First-principles data

According to r2SCAN+rVV10 on rescaled rev-vdW-DF2 geometries, a layer of atomic O on the N-terminated ε-TaN(10-11) surface (O at a coverage of 9.5 × 10¹⁸ atoms m⁻²) (remark: the same calculation in rev-vdW-DF2 missed its lab check on pure metals; the layer reconstructs the surface, and other reconstructions may be lower; metastable, as a structure with a displaced host atom lies lower) has an integral adsorption energy per O atom relative to gaseous H2O − H2, negative if exothermic of -1.48 eV.